{"formula": "vacancy-ordered double perovskite Rb2TeBr6", "sg": "Fm-3m", "xc": "r2SCAN0", "ΔE_f [eV per atom]": -1.20}